Computed values

crystal; symmetry; functional; remark; volume [Å³/atom]
PdCu₄Ni₂; P1̄, No. 2; MACE-MPA-0 (machine-learned potential); -; 12.2
CsGaC₂O₆; P1̄, No. 2; GGA-PBEsol; doubtful: it relaxed to a cell whose proportions differ from the given one's by over 8%; 13.5
MgCN₂; R3̄m, No. 166; r²SCAN; -; 10.9
PdPt3S8; C2/m; r²SCAN; -; 18.0
Ga₄SiGeSe₂; I4̄, No. 82; r²SCAN+D3(BJ); -; 23.2
InAl₅P₂BiAs₃; P1, No. 1; MACE-MPA-0 (machine-learned potential); -; 24.6
VAu₃; P4/nmm, No. 129; GGA-PBEsol; -; 16.1
Sc₄CNSe₂; P2/m, No. 10; GGA-PBEsol; -; 15.3